The (010) surface of baddeleyite-type HfO<sub>2</sub> (10.3 Å film) was studied in PBE (remark: doubtful: the cell's symmetry or starting geometry may have kept it from a lower structure), where its ionization potential equals 3.60 eV.
A 2D sheet of 4H-SnSe<sub>2</sub> (2 layers) was studied in RPBE+D3, where its ionization potential equals 5.93 eV.
The (100) surface of GeTe (No. 62) (18.0 Å film) was studied in PBE, where its ionization potential equals 4.31 eV.
A sheet of GaAlO3 (R3m) (1 layer) was studied in PBEsol (remark: doubtful), where its ionization potential equals 6.01 eV.
The (110) surface of rock-salt CaO (8.6 Å film) was studied in PBE, where its ionization potential equals 3.54 eV.
Within PBE, the (0001) surface of α-quartz GeO2 (P3221) (7.6 Å film) is found to have an ionization potential of 8.20 eV.
Within HSE06, the (11-20) surface of B<sub>2</sub>NP (No. 156) (8.6 Å film) is found to have an ionization potential of 5.10 eV.
Within HSE06, the (100) surface of ThOS (No. 129) (7.9 Å film) is found to have an ionization potential of 5.56 eV.
Within PBEsol, the (001) surface of NaO<sub>3</sub>Cl (No. 11) (12.4 Å film) is found to have an ionization potential of 6.76 eV.
The (100) surface of lautite (CuAsS) (No. 62) (11.4 Å film) was studied in r2SCAN, where its ionization potential equals 4.50 eV.
A 2D sheet of ThTe<sub>3</sub> (No. 11) (1 layer) was studied in rVV10, where its ionization potential equals 5.65 eV.
Within r2SCAN, the (100) surface of CaLaAlO<sub>4</sub> (No. 107) (3.7 Å film) is found to have an ionization potential of 4.77 eV.